Simulation summary

Within r²SCAN, the (301) face of orthorhombic NaLaTa2O7 (space group Imma, orthorhombic) (remark: may be polar) is found to have a specific surface energy of 1.3 J/m².
The (11-2) face of monoclinic CuCdAlTe3 (space group Cm, monoclinic) was studied in r2SCAN+rVV10, where its specific surface energy equals 0.5 J/m².
Within r²SCAN, the (311) face of cubic CuNi2O4 (space group Fd-3m, cubic) is found to have a specific surface energy of 1.2 J/m².
The (001) face of monoclinic barium trititanate (space group P21/m, monoclinic) was studied in r²SCAN, where its specific surface energy equals 0.9 J/m².
The (102) face of tetragonal Cu6Al19S32 (space group P-42m, tetragonal) was studied in r²SCAN (remark: perhaps lowered by a distortion), where its specific surface energy equals 0.6 J/m².
The (110) face of tetragonal Mg8MoCd7Sn16As32 (space group P-4, tetragonal) was studied in r2SCAN+rVV10 (remark: may be polar), where its specific surface energy equals 0.8 J/m².
Within r²SCAN, the (20-1) surface of Ca7Ag24BeF48 (space group Cm) (remark: may be polar) is found to have a specific surface energy of 0.4 J/m².
Within r²SCAN, the (132) face of monoclinic Li4ZnTeO6 (space group C2/c, monoclinic) is found to have a specific surface energy of 1.0 J/m².
Within r²SCAN, the (20-1) face of monoclinic MgSc8(SH)6S10 (space group C2, monoclinic) is found to have a specific surface energy of 0.5 J/m².
Within r²SCAN, the (100) face of monoclinic AcVO4 (space group P21/c, monoclinic) is found to have a specific surface energy of 0.6 J/m².
Within r²SCAN, the (010) surface of La2TiVO6 (space group P21/c) is found to have a specific surface energy of 1.3 J/m².
The (10-1) face of monoclinic Nb3WIr2Pt6 (space group C2, monoclinic) was studied in r²SCAN, where its specific surface energy equals 2.2 J/m².
Within r2SCAN+rVV10, the (10-13) surface of Ge3Te2Se (space group P-3m1) (remark: perhaps lowered by a distortion) is found to have a specific surface energy of 0.3 J/m².
The (011) face of orthorhombic InGaO3 (space group Pna21, orthorhombic) was studied in r²SCAN (remark: may be polar), where its specific surface energy equals 1.1 J/m².
Within r2SCAN+rVV10, the (101) face of orthorhombic RuOs2Te6 (space group Pbca, orthorhombic) is found to have a specific surface energy of 1.5 J/m².
Within r²SCAN, the (210) face of cubic ordered Zr0.5Ti0.5Co2 (space group F-43m, cubic) is found to have a specific surface energy of 2.5 J/m².
Within r²SCAN, the (001) face of monoclinic Zn7MnV16O48 (space group C2/m, monoclinic) (remark: may be polar) is found to have a specific surface energy of 1.2 J/m².
The (310) face of cubic CdSc2S4 (space group Fd-3m, cubic) was studied in r2SCAN+rVV10, where its specific surface energy equals 0.9 J/m².
Within r2SCAN+rVV10, the (110) face of trirutile Ta2VO6 is found to have a specific surface energy of 1.4 J/m².
Within r²SCAN, the (001) surface of CsRu4Si2As2 (space group P4/mmm) is found to have a specific surface energy of 0.3 J/m².
The (01-18) face of rhombohedral LaYO2F2 (space group R3m, rhombohedral) was studied in r²SCAN, where its specific surface energy equals 0.8 J/m².
Within r2SCAN+rVV10, the (110) face of tetragonal MgZr4Pt4Au2Pb4Sn (space group I-4, tetragonal) is found to have a specific surface energy of 1.5 J/m².
Within PBEsol, the (102) surface of MgCd2BeTe4 (space group I-4) is found to have a specific surface energy of 0.3 J/m².
Within r²SCAN, the (0001) face of hexagonal Rb2Si4O9 (space group P63/m, hexagonal) is found to have a specific surface energy of 1.2 J/m².
Within r2SCAN+rVV10, the (0001) face of trigonal Al2OTe2 (space group P-3m1, trigonal) is found to have a specific surface energy of 0.1 J/m².
Within r²SCAN, the (1-10) surface of Cs2Ga2TeSe3 (space group P1) is found to have a specific surface energy of 0.1 J/m².
Within r2SCAN+rVV10, the (021) face of orthorhombic Rb5CoSe4 (space group Cmc21, orthorhombic) (remark: may be polar) is found to have a specific surface energy of 0.3 J/m².
The (010) surface of CsZr4Si4Te4 (space group Cmmm) was studied in r2SCAN+rVV10, where its specific surface energy equals 0.3 J/m².
The (001) surface of BaMgSi (space group P4/nmm) was studied in PBEsol, where its specific surface energy equals 0.3 J/m².
The (101) face of tetragonal ZnIn2SnSb4 (space group I-42m, tetragonal) was studied in r2SCAN+rVV10, where its specific surface energy equals 0.7 J/m².
Within r²SCAN, the (100) surface of PrFeGe2 (space group P-1) is found to have a specific surface energy of 0.9 J/m².
The (100) face of triclinic SrCeGd11Cu3O24 (space group P1, triclinic) was studied in r²SCAN (remark: may be polar), where its specific surface energy equals 1.1 J/m².